Calculated properties

C₆H₅O₇PSSn₂ [P-1] | r²SCAN+rVV10 shifted to the HSE06 gap | index of refraction at 589 nm along a principal axis tilted 21° from a: 1.77 | index of refraction at 589 nm along a principal axis tilted 13° from b: 1.92 | n (λ = 589 nm, E at 28° to c): 2.00
RhPt₃ [Pm-3m] | r2SCAN (remark: metallic, and in good metals electrons carry most of the heat) | κel at room temperature from the Wiedemann–Franz relation: 70 W m-1 K-1 | K/μ: 2.82 | longitudinal sound velocity: 4.29 km/s | transverse wave speed cT: 2.10 km/s | vm: 2.36 km/s | θD: 285 K | minimal lattice thermal conductivity (k_min): 0.78 W m-1 K-1
Hf₂Ni₂Rh₄B [I4/mmm] | r2SCAN | electric field gradient (EFG) Vzz at hafnium nuclei: -4.12 ×10²¹ V/m² | asymmetry parameter η of the Hf EFG tensor: 0.00 | magnitude of the Hf quadrupole coupling constant: 336 MHz | position of the highest-frequency peak in the hafnium NQR spectrum: 71.9 MHz | electric field gradient (EFG) Vzz at nickel nuclei: 0.77 ×10²¹ V/m² | asymmetry parameter η of the Ni EFG tensor: 0.00
Cu₃V₄O₁₂ [Im-3] | r²SCAN+U | PDOS(EF) of copper 3d orbitals per eV per atom of Cu: 0.22 | PDOS(EF) of vanadium 3d orbitals per eV per atom of V: 0.68 | PDOS(EF) of oxygen 2p orbitals per eV per atom of O: 0.046
Rb₃Ag₂CoF₉ [C2/m] | r²SCAN+U | saturation magnetic polarisation Js: 0.15 T | spin polarization at the Fermi level: 100 %
Ca₂Mg₁₂In₇ [P-3] | r2SCAN | number of 5s electrons per indium atom in filled states: 1.6 | centre of gravity of the occupied In 5s states with respect to the Fermi energy: -5.72 eV | number of 5p electrons per indium atom in filled states: 3.6 | centre of gravity of the occupied In 5p states with respect to the Fermi energy: -2.21 eV
SrAl₂Sn₂ [I4/mmm] | r2SCAN | CIE L*: 81 | CIELAB a* (+ red, − green): -3 | b* value: -4 | C* value in CIELAB color space: 5
Sr₃CaNi₂W₂O₁₂ [P1] | r²SCAN+U | average atomic basin volume of strontium from Bader analysis: 15.4 Å^3 | average atomic basin volume of calcium from Bader analysis: 12.0 Å^3 | average atomic basin volume of nickel from Bader analysis: 8.6 Å^3 | average atomic basin volume of tungsten from Bader analysis: 8.3 Å^3 | average atomic basin volume of oxygen from Bader analysis: 12.5 Å^3
RhIr₇ [Fm-3m] | r2SCAN | electric field gradient (EFG) Vzz at rhodium nuclei: 0.00 ×10²¹ V/m²
hexagonal GdInO₃ | r2SCAN | Nv at room temperature: 2.8e+20 cm^-3 | ΔE to next VB (same spin): 0.00 eV | separation of the valence-band edges of the two spin channels: 0.04 eV
La₃Al₃Ge₂ [Cmcm] | r2SCAN | resistivity × MFP, worst axis: 29.3 ×10⁻¹⁶ Ω m²
Y₂Pd₉Cu [P4/mmm] | r2SCAN | distance between the nearest palladium and copper atoms: 2.71 Å | nearest-neighbour spacing d(Pd–Pd): 2.71 Å | distance between the nearest yttrium and palladium atoms: 2.87 Å
BaSrCu₂Sn₄ [Amm2] | r2SCAN | elastic modulus c11: 93.7 GPa | elastic modulus c12: 33.3 GPa | elastic modulus c13: 45.1 GPa | elastic modulus c22: 65.8 GPa | elastic modulus c23: 36.3 GPa | elastic modulus c33: 92.9 GPa
Cs₂Pb₂NpS₆ [C2/m] | r²SCAN+rVV10 | b-axis electron effective mass: 3.1 m₀ | electron effective mass along a: 8.1 m₀
K₂CdZr(C₂O₄)₄·8H₂O [I-4] | r²SCAN+rVV10 | VB1–VB2 splitting: 0.18 eV
Fe₂RhCu [I4/mmm] | r2SCAN | ΔEf: -0.04 eV per atom
AgBi₂SbS₆ [R3] | r²SCAN+rVV10 | electric field gradient (EFG) Vzz at silver nuclei: 19.8 ×10²¹ V/m² | asymmetry parameter η of the Ag EFG tensor: 0.00 | electric field gradient (EFG) Vzz at antimony nuclei: -0.20 ×10²¹ V/m² | asymmetry parameter η of the Sb EFG tensor: 0.00 | magnitude of the Sb quadrupole coupling constant: 2.64 MHz | position of the highest-frequency peak in the antimony NQR spectrum: 0.791 MHz
LaIrPtGa₅ [Imm2] | r2SCAN | number of 5d electrons per lanthanum atom in filled states: 2.0 | centre of gravity of the occupied La 5d states with respect to the Fermi energy: -2.75 eV | number of 4f electrons per lanthanum atom in filled states: 0.2 | centre of gravity of the occupied La 4f states with respect to the Fermi energy: -1.52 eV | number of 5d electrons per iridium atom in filled states: 8.1 | centre of gravity of the occupied Ir 5d states with respect to the Fermi energy: -3.07 eV
MoO2F2 [Pmc21] | r²SCAN+rVV10 | number of 4d electrons per molybdenum atom in filled states: 3.2 | normalized first moment of the occupied Mo 4d projected density of states about the VBM: -4.29 eV | number of 2p electrons per oxygen atom in filled states: 4.6 | normalized first moment of the occupied O 2p projected density of states about the VBM: -2.38 eV | number of 2p electrons per fluorine atom in filled states: 5.4 | normalized first moment of the occupied F 2p projected density of states about the VBM: -2.86 eV
Mg₂Ni₃Ge₂ [R3m] | r2SCAN | ΔEf: -0.30 eV per atom
Na4PbCl6 [Cmcm] | r2SCAN | electron effective mass m*: 1.90 m₀
Y₃Zn₂Ga₇ [Cmmm] | r2SCAN | CIE L*: 81 | CIELAB a* (+ red, − green): 0.00 | b* value: 1 | C* value in CIELAB color space: 1
ScMg₂Au₄Al [R-3m] | r2SCAN | plasma frequency: 5.83 eV | root-mean-square Fermi velocity: 7.75 ×10⁵ m/s | resistivity–mean free path product (ρλ): 12.0 ×10⁻¹⁶ Ω m² | ωp,min: 5.58 eV | Drude plasma energy (maximum over directions): 6.30 eV | ρ × λ (best axis): 11.0 ×10⁻¹⁶ Ω m²
Ba₂MgRh [R3m] | r²SCAN+rVV10 | slope of ln(magnetic moment) vs. ln(volume): -1.83 | bulk modulus: 14.2 GPa
K4PaO5 [P-1] | r²SCAN shifted to the HSE06 gap | index of refraction at 589 nm along a principal axis tilted 51° from a: 1.52 | n (λ = 589 nm, E at 45° to c): 1.67 | index of refraction at 589 nm along a principal axis tilted 44° from b: 2.44
LaYAl₄ [F-43m] | r2SCAN | absorption cross section per unit volume of a small sphere in water from 400 to 700 nm: 13 μm²/μm³ | absorption cross section per unit volume of a small sphere in water from 700 to 1350 nm: 3.7 μm²/μm³
Mg₅Pt₄Cu [P4/mmm] | r2SCAN | DOS at EF: 0.23 per eV per atom
CsLiPuS₃ [P2₁/m] | r²SCAN+rVV10 | μ_Pu: 3.99 μ_B
Rb₃NaHg₂H₈ [P-3m1] | r2SCAN | number of 4p electrons per rubidium atom in filled states: 6.0 | normalized first moment of the occupied Rb 4p projected density of states about the VBM: -10.16 eV | number of 5d electrons per mercury atom in filled states: 9.9 | normalized first moment of the occupied Hg 5d projected density of states about the VBM: -5.73 eV | number of 1s electrons per hydrogen atom in filled states: 1.5 | normalized first moment of the occupied H 1s projected density of states about the VBM: -1.69 eV
SnTe2 [Pbca] | r²SCAN+rVV10 | Bader partial charge averaged over Sn sites: 0.69 e | Bader partial charge averaged over Te sites: -0.34 e
Ba₂MgGa₂ [C2/m] | r2SCAN | volume per atom: 31.7 A^3/atom
La₂ReOs₂B₅ [C2] | r2SCAN | number of 5d electrons per lanthanum atom in filled states: 2.0 | centre of gravity of the occupied La 5d states with respect to the Fermi energy: -2.83 eV | number of 4f electrons per lanthanum atom in filled states: 0.2 | centre of gravity of the occupied La 4f states with respect to the Fermi energy: -2.05 eV | number of 5d electrons per rhenium atom in filled states: 5.9 | centre of gravity of the occupied Re 5d states with respect to the Fermi energy: -2.71 eV